Calculated properties

Crystal  Space group  System  Method  Remark  Energy relative to the FM-initialized state [meV per Cr atom]
spinel zinc chromite  -  no spin  PBEsol+U  doubtful: it includes the strain energy of another functional's geometry  3023
Cr<sub>2</sub>OSe  P-4m2, tetragonal  no spin  GGA-PBE  doubtful: it includes the strain energy of another functional's geometry  822.3
CrCaCl<sub>5</sub>  C2/c, monoclinic  no spin  r²SCAN+rVV10  doubtful: it includes the strain energy of another functional's geometry  2643
CrLaGe<sub>3</sub>  P6<sub>3</sub>/mmc, hexagonal  spins alternating (0001) planes  LDA  doubtful: it includes the strain energy of another functional's geometry  126.6
chromium trifluoride  R-3c, rhombohedral  spins alternating (10-10) planes  rSCAN  doubtful: it includes the strain energy of another functional's geometry  -4.35
CuAl2-type chromium diantimonide  I4/mcm, tetragonal  no spin  AM05  doubtful: it includes the strain energy of another functional's geometry  129.5
NiAs-type chromium monoantimonide  -  no spin  LDA  doubtful: it includes the strain energy of another functional's geometry  44.25
Cr<sub>4</sub>InAuS<sub>8</sub>  F-43m, cubic  no spin  GGA-PBEsol  -  326.0